Cu2O(100) at a bridging OH coverage of 5.6 nm⁻² (a proxy for the native oxide on Cu) versus amorphous SiO2 at a surface OH coverage of 4.1 nm⁻², initial uptake of trichloro(cyclopentadienyl)hafnium with no inhibitor, precursor at 10 Pa by transition-state theory on rev-vdW-DF2//r²SCAN+rVV10 (no better than guessing on published processes) (remark: this method missed its lab check on sticking probabilities; first steps on ideal surfaces, not a film's selectivity; one patch of a glass that a learned potential made; the limits are for a further step that takes 1 s or no time; the slab has a lower form; this approach missed its lab check on selectivity; uptake on SiO2 may be too low) → lower end of the estimated range of log10 of the oxidised Cu versus SiO2 uptake-rate ratio at 150 °C 1.1, lower end of the estimated range of log10 of the oxidised Cu versus SiO2 uptake-rate ratio at 250 °C 1.0, lower end of the estimated range of log10 of the oxidised Cu versus SiO2 uptake-rate ratio at 350 °C 0.9, upper limit of log10 of the uptake rate on oxidised Cu over that on SiO2 at 150 °C 2.3, upper limit of log10 of the uptake rate on oxidised Cu over that on SiO2 at 250 °C 3.1, upper limit of log10 of the uptake rate on oxidised Cu over that on SiO2 at 350 °C 3.6